First-principles data

* Cl adatom on Al/Co-terminated CoAl(110) with 13.2 Al per nm² preadsorbed, A = 0.91 nm²: rev-vdW-DF2 (remark: the surface itself rearranges) Bader charge on the adsorbate (net) -0.90 e, work function shift upon adsorption -0.07 eV, harmonic ν_max of the adsorbate 204 cm-1
* gaseous PtOCl2(CO)2: ωB97M-V//ωB97X-D3(BJ) (remark: a species has a lower, rearranged form) ground-state spin multiplicity (2S+1) 3
* amorphous InGaO_x (In/Ga = 3/1), O atom (bonded to 3 In; to 4 In without the defect; 3.35 Å from the defect) at interstitial H (charge -1; as a hydroxyl; nearest metals In at 2.6 Å, In at 2.6 Å, In at 3.0 Å, In at 3.0 Å and Ga at 3.2 Å): HSE06 on r²SCAN geometries (remark: such values missed their lab check; a learned potential made the glass; it may ionize in a larger cell; metals trap two of the electrons, and in HSE06 such forms are almost never as stable as charge +1; includes a lasting rearrangement of the glass) ¹⁷O quadrupole coupling constant (C_Q) 5.47 MHz
* α-quartz SiO2 (P3221), C on Si's site next to interstitial Na, charge 0, spin 1/2, about C1 symmetry: DD-PBE0 on HSE06 geometries integrated spin density summed over all C sites 0.69 electrons, integrated spin density summed over all Na sites 0.00 electrons, integrated spin density summed over all O sites 0.28 electrons, integrated spin density summed over all Si sites 0.03 electrons
* gas-phase dissociative electron attachment e⁻ + nacnac → CH3NC(CH3)CHC(CH3)NCH2⁻ + H, parent molecule: the neutral radical of the N,N'-dimethyl-2,4-pentanediiminato ligand: CCSD(T)//ωB97X-D3(BJ) (remark: not checked against measurements) thermochemical threshold at 0 K 1.61 eV
* HF-loaded (2.0 per nm²) GaN(10-10) with one OH bound to each top Ga and one H bound to each top N, cell area 0.99 nm²: RPBE//r²SCAN+rVV10 (remark: a rebuilt layer, which a real surface needn't reach) ΔE_vac vs. the unmodified surface (referenced to the potential deep in the slab) -0.38 eV
* Ta (P42/mnm), He trapped at a vacancy, the lowest of the inequivalent Ta sites: r²SCAN+rVV10 on rescaled r²SCAN geometries (remark: not checked against measurements) log₁₀ cv for 50% He trapping at 100 °C (cv in vacancies per host atom) -20.5, log₁₀ cv for 50% He trapping at 400 °C (cv in vacancies per host atom) -11.5, log₁₀ cv for 50% He trapping at 800 °C (cv in vacancies per host atom) -7.4
* added oxygen atom in amorphous W2N, single supercell, most stable site, W neighbour distances 2.08, 2.22, 2.30, 2.37, 2.46 Å, ZPE-uncorrected: RPBE on rescaled r²SCAN geometries (remark: not checked against measurements; the glass itself settled at a site, which makes this unsure; a cell of the glass isn't fully settled; a most stable site has a host atom moved to another place, and a lower one may have been missed; a learned potential made the glass) energy of solution per solute atom at the most favorable site with respect to gas-phase triplet O2 -2.94 eV
* H-terminated Si0.5Ge0.5(100)-(2×1), one H per dimer atom, with Cl replacing H at 6.5 nm⁻², recoil ejection of GeCl from the surface, Ge at z_top − 2.05 Å (z_top = highest atom), GeCl kicked as one unit along the outward normal, bonded to the surface via 2 Ge-Ge and 1 Ge-Si, A = 1.22 nm², T = 0 K: r²SCAN+rVV10 on r²SCAN geometries (remark: not checked against measurements) ΔE for removal of neutral GeCl to infinity (all atoms frozen) 5.34 eV
* antiparallel bilayer of MoGe2N4 in AbBcBbA CbBaBbC stacking, site letters run upward through the stack, cations lowercase and anions uppercase: DFT (LDA) (remark: not checked against measurements) VBM energy with the top-side vacuum level set to zero -5.627 eV, E_CBM − E_vac (top side) -4.705 eV
* amorphous phosphosilicate with a 1:8 phosphorus-to-silicon atom ratio (represented by Si32P4O74), reaction P=O + HCl → P(Cl)-OH of one molecule with one P=O bond, for one 1.45 Å bond taken as typical, with the attacked P fourfold coordinated by O at 1.45, 1.57, 1.58 and 1.58 Å and the doubly bonded O 1-fold coordinated by P: r²SCAN on r²SCAN+rVV10 geometries (remark: not checked against measurements; the glass is a bond-switching model) insertion energy of the intact molecule from the gas phase to a site beside the bond in the empty glass 0.09 eV
* Al8SbAs7 (F-43m), Ru interstitial (Ru_{i}), atomically ordered alloy: DD-RSH-CAM (remark: a lower state may be missing; this method missed its lab check on levels) zero-phonon line energy E_ZPL for capture of an electron by the defect with charge +1 1.05 eV, relaxation energy for electron capture in charge state +1 0.16 eV, average phonon energy ⟨ħω⟩ for electron trapping at a defect of charge +1 34 meV, lower bound on the electron–phonon coupling strength (Huang–Rhys S) for electron capture at defect charge +1 4.7, configuration-coordinate crossing-point barrier for electron capture by the +1 charge state 1.24 eV, PL peak position for radiative electron capture by the +1 charge state 0.89 eV
* the gas-phase reaction Ru(cymene) + C6H5OH → RuH(OC6H5)(cymene), second reactant: a molecular model of a phenolic hydroxyl; surface modeled: an oxidised carbon mask, or a resist; cymene: p-cymene: PW6B95-D3(BJ)//ωB97X-D3(BJ) (ωB97X-V for some structures) (remark: not checked against measurements; another of the model's groups binds in the highest saddle, which may lie too low) ΔH‡ (298 K, triplet path, vs. separated reactants) -2.7 kJ mol⁻¹
* the gas-phase ligand exchange RuF5 + Al(CH3)2Cl → RuClF4 + Al(CH3)2F: ωB97X-D3(BJ) molar reaction entropy ΔrS at T = 298 K and p = 1 bar -0.1 J/(mol K), change in zero-point energy on reaction -0.3 kJ mol⁻¹
* Al(CH3)ClF + HF → AlClF2 + CH4 (gas-phase protonolysis): PBE0-D3(BJ)//ωB97X-D3(BJ) enthalpy change from reactants to products at 298 K -154.4 kJ mol⁻¹
* amorphous phase of In-Ga-Zn-O with 1:2:1 cation stoichiometry, In atom (with a share of the trapped electrons; neighbours O at 2.25, 2.26, 2.29 and 2.61 Å; nearest metal Ga at 2.73 Å; 2.8 Å from the defect) at interstitial H (charge -1; as a hydroxyl; nearest metals Ga at 2.5 Å, Ga at 2.5 Å, Ga at 2.8 Å, In at 2.8 Å and In at 3.0 Å): LAK ΔSCF on r²SCAN geometries (remark: not checked against measurements; a learned potential made the glass; it may ionize in a larger cell; metals trap two of the electrons, and in HSE06 such forms are almost never as stable as charge +1; includes a lasting rearrangement of the glass; without the cell's charged background, about 0.2 eV higher per unit of positive charge) XPS chemical shift ΔEb of the In 3d level relative to its mean in the defect-free film -0.34 eV
* a free-standing (0001) film of 6 cation layers cut from hexagonal (P-3m1) La2O3, indexed on a 3.9 × 3.9 × 6.1 Å cell, 2×2 cell, bare, doped with 2 Sr for La and 1 O vacancy per 53 Å² cell, dopants in the outermost cation layer: LDA on r²SCAN+rVV10 geometries (remark: the same calculation in r2SCAN+rVV10 missed its lab check) segregation energy from the film center, negative if favorable -0.283 eV per Sr
* amorphous InGaO_x (In/Ga = 1/2), Ga atom (bonded to 4 O; 3.67 Å from the defect) at interstitial H (charge -1; as H on metal; nearest metals Ga at 1.6 Å, In at 2.5 Å, Ga at 2.7 Å, Ga at 2.8 Å and In at 3.5 Å): HSE06 on r²SCAN geometries (remark: such values missed their lab check; a learned potential made the glass; usually not the lowest form at this charge; includes a lasting rearrangement of the glass) gallium-71 quadrupolar coupling C_Q 13.9 MHz
* B3 AlP, Bi on the P site (Bi_{P}): DFT (r2SCAN) number of unpaired electrons in the +1 charge state 1, number of unpaired electrons in the 0 charge state 0.0
* monoclinic HfO2 (P21/c), Lu on Hf's site next to interstitial Li, charge +1, spin 1/2, about C1 symmetry, nucleus: O with 1 Li at 1.80 Å, 2 Hf at 2.05 to 2.16 Å and 1 Lu at 2.21 Å, 2.82 Å from the atom with the most spin: PBEsol on HSE06 geometries (remark: the sign means little, as η is near 1) quadrupolar coupling constant χ of oxygen-17 0.70 MHz
* heavily doped InP (F-43m) with 3.12% substitution of P by N ([N] = 6.1×10²⁰ cm⁻³), ordered doping with neutral centers, lattice parameters constrained to undoped r2SCAN+rVV10 values, excluding spin-orbit coupling: HSE06 on r²SCAN geometries (remark: not checked against measurements) shift of the lowest split CBM level upon doping -0.380 eV, spectral weight of the lowest CBM-derived level 75 %, doping-induced shift of the second-lowest level of the split conduction band edge 0.567 eV, spectral weight of the second-lowest level of the split conduction band edge 19 %
* elementary step WOI3* + * → WI3* + O* on W(110): r²SCAN+rVV10//rev-vdW-DF2 (remark: this method puts whole depositions too far uphill; a bond is so stretched that an adsorbate may be little more than its pieces) reaction energy relative to isolated adsorbed species, without coadsorbate interactions -0.85 eV
* α-Al2O3, C–vacancy defect pair (C_{Al}–Vac_{Al}), charge +1, spin 3/2, about C1 symmetry, nucleus: O with 3 Al at 1.87 to 1.94 Å, 9.38 Å from the atom with the most spin, mean of 2 alike: PBEsol on HSE06 geometries (remark: a state with opposed spins is lower; the ground state is unsure) ¹⁷O Fermi contact term -8.27 MHz, electron–nuclear dipolar coupling constant T for ¹⁷O (A∥ = A_iso + 2T) -28.8 MHz, quadrupolar coupling constant χ of oxygen-17 -8.22 MHz, N↑ − N↓ in the atom's Voronoi cell 0.563 electrons
* In adatom on free-standing single-layer 1H-MoS2 under 6% biaxial tensile strain, with one S vacancy in the top face and one in the bottom face as close as possible, adatom at its binding site: r²SCAN+rVV10 (remark: this method missed its lab check) distance from the sheet's mid-plane 1.57 Å
* tetragonal SrTiO3 (I4/mcm), Ir on Ti's site, charge +1, spin 1, about C1 symmetry, nucleus: O with 1 Ti at 1.94 Å, 1 Ir at 1.98 Å and 2 Sr at 2.68 to 2.69 Å, 1.98 Å from the atom with the most spin: hybrid DFT (HSE06) (remark: some of the distortion may be the host's own) ¹⁷O HFC principal value Aii (lowest in magnitude) 2.70 MHz, ¹⁷O A-tensor eigenvalue of intermediate magnitude 3.53 MHz, ¹⁷O A-tensor eigenvalue of largest magnitude -8.91 MHz, core-polarization contribution to the ¹⁷O isotropic hyperfine coupling constant 2.60 MHz
* CF2 on an initially clean (110) surface of IrO2, associative (non-dissociative) adsorption at 0.83 nm⁻²: r²SCAN+rVV10 (remark: the thin slab distorts; at best metastable, as a reacted form is lower in r2SCAN+rVV10) shortest bond from adsorbate C to surface Ir 2.08 Å, shortest bond from adsorbate C to surface O 1.44 Å, largest Δr(C–F) upon adsorption 0.043 Å
* SiO2-covered GaN(1-100), Ga atom (bonded to 3 N at 1.98 to 2.03 Å and 1 Ga at 2.62 Å; 1.8 Å from the defect's centre; 3.8 Å into the GaN from the interface) at an N vacancy (charge -1; 4.4 Å into the GaN from the interface) in a stack: hybrid DFT (HSE06) (remark: one small model of the interface) net charge on Ga from ground-state IAO population analysis 0.54 e
* S segregated to the coincidence interface between Ru(0001) and Ta-terminated TaN(0001) in the WC structure, on the most loosely packed Ru site, 1.01 nm²/solute, 16:13 matched surface cells, rotated 13.9°, TaN strained by 2.2%/2.2%: DFT (r2SCAN) (remark: not checked against measurements; an idealized interface, with no sites tried inside the TaN) E_seg vs. substitutional solute in bulk Ru (E_seg < 0: segregation favored) -1.00 eV
* a single Re adatom on diamond(111), with one H on each top C atom: DFT (PBEsol) (remark: the same calculation in r2SCAN+rVV10 missed its lab check on metal adatoms; the adatom is metastable, as it's lower once it enters or rearranges the surface; it has partly or wholly broken a bond of the surface) ΔE_ads from the free atom (negative = exothermic) -0.870 eV
* short-circuited Ru(0001)/Hf0.5Zr0.5O2(100)/Ru(0001) capacitor with a tetragonal (P42/nmc) film, 8 cation planes thick, ordered alloy, clamped to the polar phase's lattice, pseudocubic indices, fourfold axis in the plane along the polar phase's long axis, hcp Ru strained to fit the film, abrupt single-domain model, at the wider of its two interfaces: r²SCAN+rVV10 (remark: not checked against measurements; the electrode is strained by up to 5.9%; the film reconstructed here) interlayer spacing between the last cation layer of the film and the first electrode layer 2.82 Å, buckling Δz of the first electrode plane 0.14 Å, area-normalized Bader charge of the adjacent half-electrode 0.55 e/nm², average atoms-in-molecules (AIM) charge q(O) of the film's outermost oxygen -1.21 e, max. height of film O above the film's terminating cation layer 1.30 Å
* cobalt interstitial in amorphous WO3, defect charge +3, EF at mid-gap, mean over cells (lowest-energy site in each): PBEsol on r²SCAN geometries (remark: not checked against measurements; a learned potential made the glass; the glass settled further in some cells) incorporation energy with respect to bulk Co -1.35 eV, solution energy relative to a free cobalt atom -7.17 eV
* added fluorine atom in amorphous Ti42C17N41, one structural model, bottleneck (highest saddle) of the easiest percolating pathway, distances to Ti: 1.99, 2.03, 2.50 Å, zero-point energy neglected: RPBE on rescaled r²SCAN geometries (remark: not checked against measurements; a site's energy may be too low, if the glass itself settled; a cell of the glass isn't fully settled; the settled glass's own saddles weren't calculated, which makes the barrier unsure; a most stable site has a host atom moved to another place, and a lower one may have been missed; for H in metallic glasses such barriers are mostly above the measured ones; a learned potential made the glass) Ea for diffusion 2.82 eV